Calculated properties

binary-encounter-Bethe (BEB) theory on Hartree-Fock orbitals with an ωB97M-V threshold predicts that gaseous PdO(OH) (name: hydroxooxopalladium) (remark: not checked against measurements; its ionization threshold is unsure) has a total electron-impact ionization cross section Q$_{ion}$(12 eV) of 0.179 Å², a total electron-impact ionization cross section Q$_{ion}$(15 eV) of 0.723 Å² and a total electron-impact ionization cross section Q$_{ion}$(20 eV) of 2.14 Å².
binary-encounter-Bethe (BEB) theory on G0W0 levels//ωB97X-D3(BJ) gives gaseous ClOF (name: fluorooxochlorine) (remark: not checked against measurements) a total electron-impact ionization cross section Q$_{ion}$(12 eV) of 0.0825 Å², a total electron-impact ionization cross section Q$_{ion}$(15 eV) of 0.369 Å², a total electron-impact ionization cross section Q$_{ion}$(20 eV) of 1.25 Å², a total electron-impact ionization cross section Q$_{ion}$(30 eV) of 3.02 Å², a total electron-impact ionization cross section Q$_{ion}$(50 eV) of 4.85 Å² and a total electron-impact ionization cross section Q$_{ion}$(70 eV) of 5.53 Å².
binary-encounter-Bethe (BEB) theory on G0W0 levels//ωB97X-D3(BJ) gives gaseous ZnEt(NCO) (name: ethyl(isocyanato)zinc) (remark: not checked against measurements) a total electron-impact ionization cross section Q$_{ion}$(12 eV) of 0.382 Å², a total electron-impact ionization cross section Q$_{ion}$(15 eV) of 1.45 Å², a total electron-impact ionization cross section Q$_{ion}$(20 eV) of 4.15 Å², a total electron-impact ionization cross section Q$_{ion}$(30 eV) of 8.29 Å², a total electron-impact ionization cross section Q$_{ion}$(50 eV) of 12.1 Å² and a total electron-impact ionization cross section Q$_{ion}$(70 eV) of 13.2 Å².
binary-encounter-Bethe (BEB) theory on Hartree-Fock orbitals with an ωB97M-V threshold gives gaseous AsOBr3 (name: tribromooxoarsenic) (remark: not checked against measurements) a total electron-impact ionization cross section Q$_{ion}$(12 eV) of 0.256 Å².
binary-encounter-Bethe (BEB) theory on G0W0 levels//ωB97X-D3(BJ) gives gaseous GeCl3(OAc) (name: (acetato)trichlorogermane) (remark: not checked against measurements) a total electron-impact ionization cross section Q$_{ion}$(12 eV) of 0.0516 Å², a total electron-impact ionization cross section Q$_{ion}$(15 eV) of 1.81 Å², a total electron-impact ionization cross section Q$_{ion}$(20 eV) of 6.27 Å², a total electron-impact ionization cross section Q$_{ion}$(30 eV) of 12.9 Å², a total electron-impact ionization cross section Q$_{ion}$(50 eV) of 18.6 Å² and a total electron-impact ionization cross section Q$_{ion}$(70 eV) of 19.9 Å².
binary-encounter-Bethe (BEB) theory on G0W0 levels//ωB97X-D3(BJ) gives gaseous GaHBr2 (name: dibromohydridogallium) (remark: not checked against measurements) a total electron-impact ionization cross section Q$_{ion}$(12 eV) of 0.464 Å², a total electron-impact ionization cross section Q$_{ion}$(15 eV) of 2.47 Å², a total electron-impact ionization cross section Q$_{ion}$(20 eV) of 5.49 Å², a total electron-impact ionization cross section Q$_{ion}$(30 eV) of 9.00 Å², a total electron-impact ionization cross section Q$_{ion}$(50 eV) of 11.4 Å² and a total electron-impact ionization cross section Q$_{ion}$(70 eV) of 11.6 Å².
binary-encounter-Bethe (BEB) theory on G0W0 levels//ωB97X-D3(BJ) gives gaseous RhClBr (name: bromochlororhodium) (remark: not checked against measurements) a total electron-impact ionization cross section Q$_{ion}$(12 eV) of 0.514 Å², a total electron-impact ionization cross section Q$_{ion}$(15 eV) of 2.60 Å², a total electron-impact ionization cross section Q$_{ion}$(20 eV) of 5.81 Å², a total electron-impact ionization cross section Q$_{ion}$(30 eV) of 9.77 Å², a total electron-impact ionization cross section Q$_{ion}$(50 eV) of 12.7 Å² and a total electron-impact ionization cross section Q$_{ion}$(70 eV) of 13.2 Å².
binary-encounter-Bethe (BEB) theory on G0W0 levels//ωB97X-D3(BJ) gives gaseous BOI (name: iodooxoboron) (remark: not checked against measurements) a total electron-impact ionization cross section Q$_{ion}$(12 eV) of 0.173 Å², a total electron-impact ionization cross section Q$_{ion}$(15 eV) of 1.09 Å², a total electron-impact ionization cross section Q$_{ion}$(20 eV) of 2.95 Å², a total electron-impact ionization cross section Q$_{ion}$(30 eV) of 5.39 Å², a total electron-impact ionization cross section Q$_{ion}$(50 eV) of 7.29 Å² and a total electron-impact ionization cross section Q$_{ion}$(70 eV) of 7.63 Å².
binary-encounter-Bethe (BEB) theory on G0W0 levels//ωB97X-D3(BJ) predicts that gaseous GeH3Cl (name: chlorogermane) (remark: not checked against measurements) has a total electron-impact ionization cross section Q$_{ion}$(12 eV) of 0.0975 Å², a total electron-impact ionization cross section Q$_{ion}$(15 eV) of 1.18 Å², a total electron-impact ionization cross section Q$_{ion}$(20 eV) of 3.33 Å², a total electron-impact ionization cross section Q$_{ion}$(30 eV) of 6.14 Å², a total electron-impact ionization cross section Q$_{ion}$(50 eV) of 8.01 Å² and a total electron-impact ionization cross section Q$_{ion}$(70 eV) of 8.15 Å².
binary-encounter-Bethe (BEB) theory on G0W0 levels//ωB97X-D3(BJ) predicts that gaseous GeHMe2Cl (name: chlorodimethylgermane) (remark: not checked against measurements) has a total electron-impact ionization cross section Q$_{ion}$(12 eV) of 0.273 Å², a total electron-impact ionization cross section Q$_{ion}$(15 eV) of 1.84 Å², a total electron-impact ionization cross section Q$_{ion}$(20 eV) of 5.27 Å², a total electron-impact ionization cross section Q$_{ion}$(30 eV) of 9.89 Å², a total electron-impact ionization cross section Q$_{ion}$(50 eV) of 13.3 Å² and a total electron-impact ionization cross section Q$_{ion}$(70 eV) of 13.7 Å².
binary-encounter-Bethe (BEB) theory on Hartree-Fock orbitals with an ωB97M-V threshold predicts that gaseous CuO2 (name: copper dioxide) (remark: not checked against measurements; its ionization threshold is unsure; a ground state's spin is unsure) has a total electron-impact ionization cross section Q$_{ion}$(12 eV) of 0.0489 Å², a total electron-impact ionization cross section Q$_{ion}$(15 eV) of 0.289 Å² and a total electron-impact ionization cross section Q$_{ion}$(20 eV) of 1.15 Å².
binary-encounter-Bethe (BEB) theory on G0W0 levels//ωB97X-D3(BJ) gives gaseous PtF3 (name: platinum trifluoride) (remark: not checked against measurements) a total electron-impact ionization cross section Q$_{ion}$(12 eV) of 0.00471 Å², a total electron-impact ionization cross section Q$_{ion}$(15 eV) of 0.405 Å², a total electron-impact ionization cross section Q$_{ion}$(20 eV) of 2.00 Å², a total electron-impact ionization cross section Q$_{ion}$(30 eV) of 4.83 Å², a total electron-impact ionization cross section Q$_{ion}$(50 eV) of 7.63 Å² and a total electron-impact ionization cross section Q$_{ion}$(70 eV) of 8.70 Å².
binary-encounter-Bethe (BEB) theory on G0W0 levels//ωB97X-D3(BJ) predicts that gaseous YCl2Br (name: bromodichloroyttrium) (remark: not checked against measurements) has a total electron-impact ionization cross section Q$_{ion}$(12 eV) of 0.323 Å², a total electron-impact ionization cross section Q$_{ion}$(15 eV) of 3.07 Å², a total electron-impact ionization cross section Q$_{ion}$(20 eV) of 7.06 Å², a total electron-impact ionization cross section Q$_{ion}$(30 eV) of 11.7 Å², a total electron-impact ionization cross section Q$_{ion}$(50 eV) of 15.1 Å² and a total electron-impact ionization cross section Q$_{ion}$(70 eV) of 15.4 Å².
binary-encounter-Bethe (BEB) theory on G0W0 levels//ωB97X-D3(BJ) predicts that gaseous Si(OMe)3(OCH2CF3) (name: trimethoxy(2,2,2-trifluoroethoxy)silane) (remark: not checked against measurements) has a total electron-impact ionization cross section Q$_{ion}$(12 eV) of 0.159 Å², a total electron-impact ionization cross section Q$_{ion}$(15 eV) of 1.62 Å², a total electron-impact ionization cross section Q$_{ion}$(20 eV) of 5.99 Å², a total electron-impact ionization cross section Q$_{ion}$(30 eV) of 14.0 Å², a total electron-impact ionization cross section Q$_{ion}$(50 eV) of 22.0 Å² and a total electron-impact ionization cross section Q$_{ion}$(70 eV) of 24.7 Å².
binary-encounter-Bethe (BEB) theory on G0W0 levels//ωB97X-D3(BJ) predicts that gaseous ZrH2F2 (name: difluorodihydridozirconium) (remark: not checked against measurements) has a total electron-impact ionization cross section Q$_{ion}$(12 eV) of 0.108 Å², a total electron-impact ionization cross section Q$_{ion}$(15 eV) of 0.835 Å², a total electron-impact ionization cross section Q$_{ion}$(20 eV) of 2.44 Å², a total electron-impact ionization cross section Q$_{ion}$(30 eV) of 4.70 Å², a total electron-impact ionization cross section Q$_{ion}$(50 eV) of 6.64 Å² and a total electron-impact ionization cross section Q$_{ion}$(70 eV) of 7.30 Å².
binary-encounter-Bethe (BEB) theory on G0W0 levels//ωB97X-D3(BJ) gives gaseous Ti(OH)4 (name: tetrahydroxotitanium) (remark: not checked against measurements) a total electron-impact ionization cross section Q$_{ion}$(12 eV) of 0.0701 Å², a total electron-impact ionization cross section Q$_{ion}$(15 eV) of 1.24 Å², a total electron-impact ionization cross section Q$_{ion}$(20 eV) of 3.61 Å², a total electron-impact ionization cross section Q$_{ion}$(30 eV) of 7.10 Å², a total electron-impact ionization cross section Q$_{ion}$(50 eV) of 10.5 Å² and a total electron-impact ionization cross section Q$_{ion}$(70 eV) of 11.7 Å².